{"formula": "Ba4CaAl5Sn", "sg": "P-6m2", "case": "neutral Ba interstitial, 33-atom cell", "xc": "PBEsol", "density of states within about 0.4 eV of the Fermi level [states/eV per atom]": 0.413}
{"formula": "ordered CuIn0.5Al0.5S2", "sg": "Fmm2", "xc": "HSE06", "lattice constant c [Å]": 10.86, "density [g/cm³]": 4.134, "mean distance to the nearest neighbour [Å]": 2.308, "mean distance from In to its 4 nearest neighbours [Å]": 2.478}
{"formula": "W2TiMoS8", "sg": "Pmm2", "case": "substitutional arsenic impurity at the sulfur site (next to 2 Mo and 1 W), site fraction 1/32", "xc": "r²SCAN", "remark": "doubtful: it includes the strain energy of another functional's geometry", "substitution energy [eV]": 2.00}
{"formula": "Y2S2Se", "sg": "Immm", "case": "substitutional chlorine impurity at the sulfur site, site fraction 1/14", "xc": "N12", "remark": "doubtful: it includes the strain energy of another functional's geometry", "substitution energy [eV]": 0.35}
{"formula": "Rh2Pt", "sg": "P-3m1", "case": "Ag substituting for Pt, 1 in 9", "xc": "PBEsol", "density of states within about 0.4 eV of the Fermi level [states/eV per atom]": 1.496}
{"formula": "Nb4SnC2P", "sg": "P-6m2", "case": "(11-20)-oriented surface, film thickness 6.5 Å", "xc": "HSE06", "work function [eV]": 4.00}
{"formula": "MgTi5", "sg": "P-6m2", "case": "neutral Ti-on-Mg antisite, 24-atom cell", "xc": "HSE06", "density of states within about 0.4 eV of the Fermi level [states/eV per atom]": 0.616}
{"formula": "CaInGe", "sg": "P6_3/mmc", "case": "neutral calcium on the indium site, 36-atom supercell, referenced to the pure elements", "xc": "HSE06", "remark": "doubtful: it includes the strain energy of another functional's geometry", "formation energy [eV]": 0.34}
{"formula": "BaCa4Zn", "sg": "P4/mmm", "case": "(110)-oriented surface, film thickness 10.8 Å", "xc": "PBEsol", "surface energy [J/m²]": 0.48}
{"formula": "MgSc2SnO6", "sg": "P-3m1", "case": "(10-10)-oriented surface, film thickness 5.8 Å", "xc": "LDA", "remark": "doubtful: it includes the strain energy of another functional's geometry", "surface energy [J/m²]": 1.09}
{"formula": "tetragonal double perovskite Cs2AgAuCl6", "xc": "r²SCAN", "lattice constant a [Å]": 7.277, "lattice constant c [Å]": 11.18, "measured": "a = 7.39, c = 11.03 Å (K7_6)"}
{"formula": "RbScGeBr6", "sg": "P312", "case": "(11-20) surface, 3.5 Å film", "xc": "sX-LDA", "ionization energy [eV]": 6.85}
{"formula": "Rb2K2CdBi2", "sg": "R-3m", "case": "substitutional thallium impurity at the cadmium site, site fraction 1/4", "xc": "r²SCAN", "substitution energy [eV]": 1.02}
{"formula": "ZnTa2O6 (zinc tantalate)", "sg": "Imm2", "xc": "OFR2", "theoretical widest gap near the Fermi level [eV]": 2.947, "theoretical gap between filled and empty levels [eV]": 2.947, "measured": "ZnTa2O6 (Pbcn): band gap 4.36 eV"}
{"formula": "K2PtSb2", "sg": "Cmcm", "case": "(100) surface, 6.9 Å film", "xc": "LDA", "electron affinity [eV]": 1.37}
{"formula": "Y2PdAu3Ga4", "sg": "C222", "case": "Pb substituting for Ga (site 2 of 3), 1 in 12", "xc": "SCAN+rVV10", "density of states within about 0.4 eV of the Fermi level [states/eV per atom]": 0.437}